DFT results

SiCl* on CO-precovered Rh(111), 7.9 CO nm⁻², in-plane cell area 1.01 nm² by optB88-vdW//rev-vdW-DF2 (remark: the same calculation in rev-vdW-DF2 missed its lab check on clean surfaces) → E_form (ref. SiH4(g), HCl(g), H2(g)) -2.40 eV, shift in adsorption energy vs. the clean surface (positive if weaker) 0.40 eV
Ti(CH3)Cp adsorbed on Si-terminated TiSi(210) (axes b < c < a) by r2SCAN+rVV10//rev-vdW-DF2 (remark: the same calculation in rev-vdW-DF2 missed its lab check) → formation energy with Ti(s), CH4(g) and H2(g) as reference states 4.52 eV
Co(CH3C(O)CHC(CH2)O)(acac) adsorbed on Co(0001), acac: acetylacetonate by optB88-vdW//rev-vdW-DF2 (remark: the same calculation in rev-vdW-DF2 missed its lab check) → formation energy (reference phases: Co(s), CH4(g), H2O(g), H2(g)) 8.65 eV
N_O in amorphous In-Zn oxide (In:Zn = 1:2), at an O site with original Zn–O bonds of 1.95 and 2.03 Å and In–O bonds of 2.12 and 2.51 Å, E_F at the CBM, referenced to ½N2 and ½O2 by DD-PBE0 (remark: a learned potential made the glass; not checked against measurements, and a related check on crystals missed; one site in one model; includes a lasting rearrangement of the glass) → defect formation energy E^f[X^q] for q = +1 5.53 eV
interstitial O in amorphous InGaZnO4 of low density (5.24 g/cm³), at a site where it rests at charge 0 as a peroxide ion, with O bonded to Zn at 2.11 Å, In at 2.21 Å, and O bonded to Ga at 1.90 Å, In at 2.25 Å, Fermi level at the conduction band minimum, against ½O2 by HSE06 (remark: a learned potential made the glass; not checked against measurements, and a related check on crystals missed; one site in one model) → defect formation energy E^f[X^q] for q = 0 0.87 eV, defect formation energy E^f[X^q] for q = -2 -1.07 eV
hafnium nitride (HfN) (Fm-3m), neutral vacant N site (Va_{N}), element-rich limits at μ_i = μ_i(pure element) or where a vacancy formation energy reaches zero, other compounds neglected by r²SCAN (remark: not checked against measurements) → energy of formation at Hf-rich chemical potentials 0.00 eV, energy of formation at N-rich chemical potentials 0.88 eV
interstitial H near the interface of Al2O3 on As-terminated In0.5Ga0.5As(001), 0.3 Å into the amorphous Al2O3 from interface 2, the lower As-terminated (001) face of In0.5Ga0.5As against Al2O3, bonded to 1 O at charge +1, bonded to 2 Al at charge -1, Fermi level at the VBM of In0.5Ga0.5As, against H2 molecules by HSE06 (remark: one site in one model; its depth differs with its charge; not checked against measurements) → E^f (q = -1) 1.18 eV
adsorbed CH2CNCH2 on Ni/Si-terminated NiSi(111) by optB88-vdW//rev-vdW-DF2 (remark: the same calculation in rev-vdW-DF2 missed its lab check; the surface itself rearranges) → E_form (ref. CH4(g), NH3(g), H2(g)) 2.98 eV
F_O in amorphous Ga-Zn oxide (Ga:Zn = 1:5), n-type limit (E_F at the CBM), ½F2 and ½O2 reservoirs, O site with pre-defect bonds to Zn of 1.96, 2.00, 2.02 and 2.03 Å by HSE06 (relaxed in HSE06) (remark: a learned potential made the glass; not checked against measurements; one site in one model; the ion has left its site, so it's more like an interstitial near a neutral vacancy) → defect formation energy E^f[X^q] for q = -1 0.60 eV
Al(CH3) on the (111) surface of molybdenum by r2SCAN+rVV10//rev-vdW-DF2 (remark: the same calculation in rev-vdW-DF2 missed its lab check) → formation energy with Al(s), CH4(g) and H2(g) as reference states -1.33 eV
cyclo[C(CH3)(SiH)CHCHCHCH] adsorbed on Sc/Si-terminated ScSi(010) (axes c < a < b) by rev-vdW-DF2 (remark: this method missed its lab check; the program warned about an electronic state) → E_form (ref. CH4(g), SiH4(g), H2(g)) 5.04 eV
RuF adsorbed on Ru(0001) with an Si precoverage of 15.7 nm⁻², in-plane cell area 1.02 nm² by rev-vdW-DF2 (remark: this method missed its lab check on clean surfaces; the layer is metastable) → formation energy with Ru(s), HF(g) and H2(g) as reference states -0.61 eV, shift in adsorption energy vs. the clean surface (positive if weaker) -0.86 eV
cyclo[CH2CH2CH2CHCHCH]* on Al-terminated Al3Ti(110) by r2SCAN+rVV10//rev-vdW-DF2 (remark: the same calculation in rev-vdW-DF2 missed its lab check) → reaction energy of formation from gaseous CH4 and gaseous H2 5.69 eV
AlH3Cl adsorbed on Al-terminated RuAl(100) by optB88-vdW//rev-vdW-DF2 (remark: the same calculation in rev-vdW-DF2 missed its lab check) → formation energy with Al(s), HCl(g) and H2(g) as reference states -3.55 eV
adsorbed TiNCl2 on N/Ti-terminated TiN(100) by RPBE//rev-vdW-DF2 (remark: the same calculation in rev-vdW-DF2 missed its lab check) → formation energy (reference phases: Ti(s), HCl(g), NH3(g), H2(g)) -3.44 eV
CH2C(CH2)OH on the (111) surface of copper by rev-vdW-DF2 (remark: this method missed its lab check) → E_form (ref. CH4(g), H2O(g), H2(g)) 3.36 eV
single N-for-O substitution in an amorphous oxide with cation composition In:Ga:Zn = 2:1:3, at an O site with original Zn–O bonds of 1.98 and 2.02 Å and In–O bonds of 2.07 and 2.23 Å, E_F at the CBM, referenced to ½N2 and ½O2 by HISS (remark: a learned potential made the glass; not checked against measurements, and a related check on crystals missed; one site in one model) → defect formation energy E^f[X^q] for q = +1 6.69 eV, defect formation energy E^f[X^q] for q = -1 3.86 eV
one added water molecule (whole or as two hydroxyls) in amorphous In-Ga-Zn oxide (In:Ga:Zn = 1:1:2), at a site beside a void where it rests at charge 0 as two hydroxyls, with O bonded to Ga at 1.88 Å, In at 2.18 Å, and O bonded to Zn at 1.99 Å, Ga at 2.06 Å, Zn at 2.09 Å, Fermi level at the conduction band minimum, against water vapour by HSE06 (relaxed in HSE06) (remark: a learned potential made the glass; not checked against measurements, and a related check on crystals missed; without dispersion; one site in one model) → defect formation energy E^f[X^q] for q = 0 -0.44 eV
Mo(PF3)3 adsorbed on Si-terminated hexagonal MoSi2(10-11) by rev-vdW-DF2 (remark: this method missed its lab check) → formation energy (reference phases: Mo(s), HF(g), PH3(g), H2(g)) -7.36 eV
SiH2CH2CHCH2 adsorbed on Si-terminated PtSi(011) (axes b < a < c) by optB88-vdW//rev-vdW-DF2 (remark: the same calculation in rev-vdW-DF2 missed its lab check) → E_form (ref. CH4(g), SiH4(g), H2(g)) 1.05 eV
H interstitial near the interface of coherent Si0.75Ge0.25 on Si(001), 1.3 Å into the Si0.75Ge0.25 from interface 1, bonded to 2 Si at charge +1, bonded to 1 Si at charge -1, Fermi level at the VBM of Si0.75Ge0.25, against H2 molecules by HISS (remark: one site in one model; its depth differs with its charge; not checked against measurements) → E^f (q = +1) 0.96 eV
CH3NHC on Si-terminated RhSi(011) (MnP prototype, axes b < a < c) by r2SCAN+rVV10//rev-vdW-DF2 (remark: the same calculation in rev-vdW-DF2 missed its lab check) → E_form (ref. CH4(g), NH3(g), H2(g)) 2.88 eV
IrCl adsorbed on Ir(111) precovered with 9.7 O per nm², 1.03 nm² cell by optB88-vdW//rev-vdW-DF2 (remark: the same calculation in rev-vdW-DF2 missed its lab check on clean surfaces; the layer rearranges into a higher form than its reference, and a lower one may exist; the search may have missed a lower arrangement of the layer) → formation energy with Ir(s), HCl(g) and H2(g) as reference states 0.09 eV, shift in adsorption energy vs. the clean surface (positive if weaker) 0.18 eV
CH3N adsorbed on Si-terminated TaSi2(10-12) by rev-vdW-DF2 (remark: this method missed its lab check) → E_form (ref. CH4(g), NH3(g), H2(g)) -0.25 eV
surface-bound Mo(HCl)NCl4 on (001)-oriented, Mo/N-terminated beta-phase Mo2N by r2SCAN+rVV10//rev-vdW-DF2 (remark: the same calculation in rev-vdW-DF2 missed its lab check) → formation energy (reference phases: Mo(s), HCl(g), NH3(g), H2(g)) -6.62 eV
Ti(CH3C(CH3)O) adsorbed on Si-terminated C54-TiSi2(111) by r2SCAN+rVV10//rev-vdW-DF2 (remark: the same calculation in rev-vdW-DF2 missed its lab check) → formation energy (reference phases: Ti(s), CH4(g), H2O(g), H2(g)) 0.83 eV
fluorine interstitial (F_i) in a-In-Ga-Zn-O with In:Ga:Zn = 4:1:1, fluoride site at q = -1, F–In bond lengths 2.09 and 2.13 Å, Fermi level at the CBM, referenced to ½F2 by HSE06 (remark: a learned potential made the glass; not checked against measurements; one site in one model) → defect formation energy E^f[X^q] for q = -1 -3.41 eV
near-interfacial oxygen vacancy in the Al2O3/GaN(0001) system, interface 1 between GaN (Ga face, (0001)) and amorphous Al2O3, 4.8 Å into the Al2O3, 3 Al nearest neighbours, E_F at VBM (GaN), with respect to O2 molecules by HISS (remark: one site in one model; not checked against measurements) → E^f (q = 0) 6.68 eV
oxygen interstitial (O_i) in a-In-Ga-Zn-O with In:Ga:Zn = 1:3:2, at a site where it rests at charge 0 as a peroxide ion, with O bonded to Zn at 1.98 Å, Zn at 2.07 Å, and O bonded to Ga at 1.85 Å, Ga at 2.13 Å, Fermi level at the conduction band minimum, against ½O2 by DD-PBE0 (remark: a learned potential made the glass; not checked against measurements, and a related check on crystals missed; one site in one model; includes a lasting rearrangement of the glass) → defect formation energy E^f[X^q] for q = -2 -2.31 eV
cyclo[C(CH2CH3)(SiH2)CHCHCHCH]* on Si-terminated CoSi2(111) by RPBE//rev-vdW-DF2 (remark: the same calculation in rev-vdW-DF2 missed its lab check) → E_form (ref. CH4(g), SiH4(g), H2(g)) 8.42 eV
Cl_O in amorphous In-Ga oxide (In:Ga = 2:1), for E_F at the conduction band minimum and ½Cl2 and ½O2 reservoirs, at the oxygen site formerly bound to gallium at 1.86 and 1.94 Å and indium at 2.26 Å by HISS (remark: a learned potential made the glass; not checked against measurements; one site in one model; includes a lasting rearrangement of the glass) → defect formation energy E^f[X^q] for q = -1 3.22 eV
interstitial C atom close to the interface between SiO2 and 4H-SiC(1-100), 0.2 Å into the 4H-SiC from interface 1, bonded to 1 C + 1 O at charge +2, bonded to 1 C + 1 O + 1 Si at charge -4, Fermi level at the VBM of 4H-SiC, against graphite by HSE06 (remark: one site in one model; includes a wider rearrangement of the stack; probably a metastable form; its depth differs with its charge; not checked against measurements) → E^f (q = +1) 1.14 eV